Calculated properties

formula	space group	system	method	result
tetragonal Ba2Sc2O5	#123	substitutional Sr on the Sc site, 1 of 8 replaced	r2SCAN	lattice constant a 4.191 Å; lattice constant c 8.442 Å; mean distance from the doped site to its 5 nearest neighbours 2.393 Å; change in volume per atom 4.529 %
cubic Sr3CaO4	#221	-	HSE06	lattice constant a 5.087 Å; density 4.629 g/cm³; mean distance to the nearest neighbour 2.543 Å; mean distance from Sr to its 6 nearest neighbours 2.543 Å
rhombohedral Ge2MnTe4	#166	substitutional Sn on the Mn site, 1 of 4 replaced	r2SCAN+rVV10	lattice constant a 4.029 Å; lattice constant c 41.44 Å; mean distance from the doped site to its 6 nearest neighbours 2.931 Å; change in volume per atom 2.037 %
Ti6PdBi	Pm-3	Pb substituting for Bi, 1 in 4	r2SCAN	lattice constant a 5.161 Å; mean distance from the doped site to its 12 nearest neighbours 2.903 Å; change in volume per atom -0.092 %
PtPdTe2Se2	P21/c	Bi substituting for Te, 1 in 8	r2SCAN	lattice constant a 6.450 Å; lattice constant b 6.415 Å; lattice constant c 6.478 Å; mean distance from the doped site to its 4 nearest neighbours 2.800 Å; change in volume per atom 0.473 %
Tl3PO4	P63	Pb substituting for Tl, 5.56% Pb	r2SCAN	lattice constant a 8.501 Å; lattice constant c 5.070 Å; mean distance from the doped site to its 3 nearest neighbours 2.324 Å; change in volume per atom -0.407 %
trigonal CsHgTlCl6	#149	-	r2SCAN	lattice constant a 6.866 Å; lattice constant c 7.816 Å; density 3.905 g/cm³; mean distance to the nearest neighbour 2.720 Å; shortest distance between two atoms 2.615 Å
tetragonal KTlSe2	#140	-	HSE06	lattice constant a 8.209 Å; lattice constant c 7.138 Å; density 5.543 g/cm³; mean distance to the nearest neighbour 2.892 Å; shortest distance between two atoms 2.681 Å
rhombohedral Zr3Ti4N7	#166	-	r2SCAN	lattice constant a 3.108 Å; lattice constant c 53.18 Å
monoclinic Sn2Ge2Se3Te	#6	-	r2SCAN+rVV10	lattice constant a 9.298 Å; lattice constant b 4.031 Å; lattice constant c 11.40 Å
monoclinic Hf2SnSe5Te	#8	-	r2SCAN+D3(BJ)	lattice constant a 14.49 Å; lattice constant b 3.819 Å; lattice constant c 9.152 Å
cubic MgIr2In	#225	substitutional Ca on the Mg site, 1 of 8 replaced	r2SCAN	lattice constant a 6.348 Å; mean distance from the doped site to its 8 nearest neighbours 2.824 Å; change in volume per atom 1.554 %
orthorhombic Mg2ZnO3	#40	substitutional Cl on the O site (site 1 of 3), 1 of 12 replaced	r2SCAN	lattice constant a 5.752 Å; lattice constant b 7.999 Å; lattice constant c 7.954 Å; mean distance from the doped site to its 4 nearest neighbours 2.438 Å; change in volume per atom 5.616 %
monoclinic Pb2SO4F2	#15	substitutional Cl on the F site, 1 of 8 replaced	HSE06	lattice constant a 14.72 Å; lattice constant b 4.593 Å; lattice constant c 8.790 Å; mean distance from the doped site to its 4 nearest neighbours 2.881 Å; change in volume per atom 6.827 %
orthorhombic Y2Au3Ga4Al	#21	substitutional Li on the Ga site (site 3 of 3), 1 of 12 replaced	PBEsol	lattice constant a 5.767 Å; lattice constant b 5.778 Å; lattice constant c 11.28 Å; mean distance from the doped site to its 5 nearest neighbours 2.498 Å; change in volume per atom -0.405 %
CsAcTe2	R-3m	Sb substituting for Te, 25% Sb	r2SCAN	lattice constant a 4.857 Å; lattice constant c 27.55 Å; change in volume per atom 0.401 %
hexagonal Ti4ZnN3	#194	substitutional Al on the Zn site, 12.5% Al doping	r2SCAN	lattice constant a 2.993 Å; lattice constant c 23.15 Å; mean distance from the doped site to its 12 nearest neighbours 2.905 Å; change in volume per atom 0.087 %
Ca5Cu2In	Fmmm	Zn substituting for In, 1 in 4	PBEsol	lattice constant a 11.01 Å; lattice constant b 11.03 Å; lattice constant c 14.43 Å; mean distance from the doped site to its 10 nearest neighbours 3.336 Å; change in volume per atom -0.957 %
hexagonal MgRuAs	#189	-	r2SCAN	lattice constant a 6.706 Å; lattice constant c 3.598 Å
Ti5In6	Immm	-	r2SCAN	lattice constant a 4.550 Å; lattice constant b 7.219 Å; lattice constant c 13.31 Å
Föppl-structure lithium peroxide	-	substitutional W on the Li site (site 2 of 2), 1 of 16 replaced	PBEsol	lattice constant a 3.007 Å; lattice constant c 8.701 Å; mean distance from the doped site to its 6 nearest neighbours 1.961 Å; change in volume per atom 6.613 %
trigonal Mo2PtC	#164	substitutional S on the C site, 1 of 9 replaced	r2SCAN	lattice constant a 2.932 Å; lattice constant c 7.098 Å; mean distance from the doped site to its 6 nearest neighbours 2.272 Å; change in volume per atom 2.028 %
rhombohedral CuGaSn2O6	#146	-	r2SCAN	lattice constant a 5.322 Å; lattice constant c 13.89 Å; density 6.823 g/cm³; mean distance to the nearest neighbour 2.012 Å; mean distance from Sn to its 6 nearest neighbours 2.092 Å
cubic MgZrNi2	#225	-	r2SCAN	lattice constant a 6.205 Å; density 6.476 g/cm³; mean distance to the nearest neighbour 2.687 Å; shortest distance between two atoms 2.687 Å
M'-YTaO4	P2/c	Ru substituting for Ta, 1 in 4	r2SCAN	lattice constant a 5.103 Å; lattice constant b 5.473 Å; lattice constant c 5.310 Å; mean distance from the doped site to its 6 nearest neighbours 1.978 Å; change in volume per atom -0.044 %
orthorhombic SrMg2Rh	#63	-	r2SCAN	lattice constant a 4.325 Å; lattice constant b 11.22 Å; lattice constant c 8.075 Å; density 4.052 g/cm³; mean distance to the nearest neighbour 2.831 Å; shortest distance between two atoms 2.716 Å
SnAs (tin arsenide)	-	nanosheet	HSE06	lattice constant a 4.041 Å; height between the outermost atoms 5.271 Å
WMoSSe3	-	substitutional Nb on the W site in a sheet, 1 of 6 replaced	r2SCAN	lattice constant a 3.295 Å; lattice constant b 5.701 Å; height between the outermost atoms 3.404 Å; mean distance from the doped site to its 6 nearest neighbours 2.555 Å; change in area per atom 0.616 %
tetragonal Ti3Sn	#139	substitutional Nb on the Ti site (site 1 of 2), 1 of 27 replaced	r2SCAN	lattice constant a 4.048 Å; lattice constant c 8.778 Å; mean distance from the doped site to its 12 nearest neighbours 2.958 Å; change in volume per atom 0.215 %
rhombohedral Hf2Zr2C3O	#166	-	r2SCAN	lattice constant a 3.294 Å; lattice constant c 32.16 Å
hexagonal La2Se2HF	#187	substitutional Cd on the La site (next to 3 H), 1 of 8 replaced	r2SCAN	lattice constant a 4.166 Å; lattice constant c 8.174 Å; mean distance from the doped site to its 3 nearest neighbours 2.057 Å; change in volume per atom -0.470 %
orthorhombic Cs2Li2ZrSe4	#21	substitutional As on the Se site, 1 of 16 replaced	HSE06	lattice constant a 6.400 Å; lattice constant b 14.43 Å; lattice constant c 6.381 Å; mean distance from the doped site to its 3 nearest neighbours 2.696 Å; change in volume per atom 0.229 %